{"formula": "BeHgCu2O5", "sg": "C2/m", "xc": "r2SCAN+rVV10", "volume [Å³/atom]": 12.1}
{"formula": "BiAcOF4", "sg": "P3m1", "case": "(10-10) face", "xc": "DFT (r2SCAN)", "remark": "perhaps lowered by a distortion", "surface energy [J/m2]": 1.05}
{"formula": "Cr2WV", "sg": "P-3m1", "xc": "DFT (r2SCAN)", "calculated band gap [eV]": 0.00}
{"formula": "In4C", "sg": "P2/c", "xc": "DFT (r2SCAN)", "volume [Å³/atom]": 23.7}